Na2FeBr4 in Cmmm; MACE-MPA-0 (machine-learned potential); ΔEf -1.21 eV/atom
Mo₂BC in #63; GGA-PBEsol; ΔEf -0.35 eV/atom
K₃Na₃AsP₂H₃ in #146; GGA-PBEsol; ΔEf -0.32 eV/atom
KIBr2 in R-3m; SCAN (remark: doubtful: it includes the strain energy of another functional's geometry); ΔEf -1.18 eV/atom
Y₂SiSe in #166; SevenNet-0 (machine-learned potential); ΔEf -1.32 eV/atom
Hg₂MgZnSe₄ in #82; OFR2; ΔEf -0.62 eV/atom
BaAg2SiSTe3 in P1; LDA (remark: doubtful: it includes the strain energy of another functional's geometry); ΔEf -0.57 eV/atom
Sn5CGe4 in I-4; PET-MAD-S 1.6 (machine-learned potential); ΔEf 0.23 eV/atom
CoCu₂ in #187; r²SCAN; ΔEf 0.08 eV/atom
Ta₅WSn₂ in #115; r2SCAN-L; ΔEf 0.01 eV/atom
GaAl₃P₂Sb₂ in #8; TM; ΔEf -0.20 eV/atom
Au₈AgIn₂ in #71; WC (remark: doubtful: it includes the strain energy of another functional's geometry); ΔEf -0.07 eV/atom
Hf₆NO in #148; r2SCAN+D3(BJ) (remark: doubtful: it includes the strain energy of another functional's geometry); ΔEf -1.28 eV/atom
Ta₄SnC₂P in #187; WC (remark: doubtful: it includes the strain energy of another functional's geometry); ΔEf -0.66 eV/atom
WReTe₄ in #2; LDA (remark: doubtful: it includes the strain energy of another functional's geometry); ΔEf 0.03 eV/atom
SrLa₄Te₅ in #139; r²SCAN; ΔEf -1.87 eV/atom